Compound; Case; Method; Remark; Result
CH3CH(CH3)NC(CH3)(O)NC(CH3)CH3_ads on cobalt (0001); -; rev-vdW-DF2; -; "Bader net charge Q_ads -0.95 e; ΔΦ (after minus before adsorption) at one adsorbate per 1.33 nm² -0.97 eV; highest harmonic vibrational frequency of the adsorbate 3063 1/cm"
AlI on the Al/Ni-terminated (110) surface of NiAl at an initial O coverage of 10.7 atoms nm⁻²; 0.94 nm² of surface per periodic cell; rev-vdW-DF2; the surface itself rearranges; "Bader net charge Q_ads 1.72 e; adsorption-induced work function shift Δφ 0.03 eV; highest harmonic vibrational frequency of the adsorbate 435 1/cm"